| Compound | Space group | System | Functional | Remark | Result |
|---|---|---|---|---|---|
| Ba2HfSe2S2 | No. 139 | interstitial hydrogen atom (H_i) | HSE | - | transition level ε(+/0) measured from the VBM 1.41 eV; transition level ε(+/0) measured down from the CBM 0.00 eV |
| In7AlP8 | No. 216 | antisite phosphorus on the aluminum sublattice (P_Al) | DD-RSH-CAM | - | transition level ε(2+/+) measured from the VBM 0.88 eV; transition level ε(2+/+) measured down from the CBM 0.87 eV; transition level ε(+/0) measured from the VBM 1.08 eV; transition level ε(+/0) measured down from the CBM 0.66 eV |
| Lu2SiO5 | P21/c | interstitial H | r2SCAN with HSE06 band edges | - | transition level ε(+/-) measured from the VBM 4.07 eV; transition level ε(+/-) measured down from the CBM 2.28 eV |
| wurtz-kesterite Ag2CdSnS4 | - | silver monovacancy (V_Ag), Wyckoff position 2a (0.26, 0.33, 0.75) | HSE | further charges may be stable | transition level ε(0/-) measured from the VBM 0.10 eV; transition level ε(0/-) measured down from the CBM 1.48 eV |
| In3AlN4 | No. 8 | oxygen at the nitrogen position (O_N), Wyckoff position 2a (0.43, 0, 0.1) | r2SCAN with HSE06 band edges | - | transition level ε(+/0) measured from the VBM 1.40 eV; transition level ε(+/0) measured down from the CBM 0.01 eV |
| scandium vanadate | No. 63 | zirconium at the scandium position (Zr_Sc) | r2SCAN with HSE06 band edges | further charges may be stable | transition level ε(+/0) measured from the VBM 3.74 eV; transition level ε(+/0) measured down from the CBM 0.89 eV |
| baddeleyite (zirconia) | - | gallium at the zirconium position complexed with magnesium at the zirconium position (Ga_Zr–Mg_Zr) | r²SCAN | the host may rearrange around Ga_Zr–Mg_Zr(0); the host may rearrange around Ga_Zr–Mg_Zr(-1) | transition level ε(0/-) measured from the VBM 0.27 eV |
| cubic yttrium oxide | No. 206 | calcium at the yttrium position complexed with hafnium at the yttrium position (Ca_Y–Hf_Y) | r²SCAN | - | transition level ε(0/-) measured from the VBM 4.61 eV |
| m-hafnium oxide | - | lutetium at the hafnium position complexed with sulfur at the oxygen position (Lu_Hf–S_O) | r²SCAN | a level of Lu_Hf–S_O may be missing | transition level ε(3+/+) measured from the VBM 0.93 eV; transition level ε(+/-) measured from the VBM 1.51 eV |
| In2AsP | No. 115 | oxygen at the phosphorus position (O_P) | r2SCAN+rVV10 with HSE06 band edges | - | transition level ε(+/0) measured from the VBM 0.80 eV; transition level ε(+/0) measured down from the CBM 0.08 eV |
| Ca3AlN3 | No. 14 | magnesium at the aluminum position (Mg_Al) | r2SCAN with HSE06 band edges | - | transition level ε(0/-) measured from the VBM 0.73 eV; transition level ε(0/-) measured down from the CBM 2.91 eV |
| magnesium imide | No. 175 | manganese at the magnesium position (Mn_Mg) | HSE | - | transition level ε(2+/+) measured from the VBM 0.08 eV; transition level ε(2+/+) measured down from the CBM 3.43 eV; transition level ε(+/0) measured from the VBM 1.11 eV; transition level ε(+/0) measured down from the CBM 2.40 eV |